{"formula": "diffusion of the pair of substitutional Si and a vacancy on Cu sites along the (101)[010] symmetric tilt grain boundary in θ-CuAl2", "xc": "RPBE", "remark": "not checked against measurements; a lower structure of the clean boundary exists", "defect segregation energy with respect to bulk CuAl2 (negative = bound) [eV]": -0.02}